Computed values

* Rb2Ca2USe6 (C2/m, #12): r²SCAN+rVV10 NN U–Se separation 2.70 angstrom, NN Ca–Se separation 2.94 angstrom, NN Rb–Se separation 3.41 angstrom
* KTlZn2Cl8 (C2/m, #12): r²SCAN+rVV10 NN Zn–Cl separation 2.17 angstrom, NN Tl–Cl separation 2.58 angstrom, NN K–Cl separation 3.17 angstrom
* MoCr2 (Fd-3m): r²SCAN Cr–Cr nearest-neighbor distance 2.39 angstrom, NN Mo–Cr separation 2.81 angstrom
* K7BiO2 (Cmmm, #65): r²SCAN+rVV10 NN K–O separation 2.63 angstrom, NN K–Bi separation 3.68 angstrom